Computed values

With GGA-PBEsol, we obtain for Pd4Te3Se5 (P3m1, No. 156) a bulk modulus of 75 GPa.